Calculated properties

DFT (r2SCAN) gives MgAu4Al3 [R3, no. 146] a top edge of the filled d states of -4.40 eV.

DFT (r2SCAN) gives CaAu2Al [Pnma, no. 62] a top edge of the filled d states of -3.91 eV.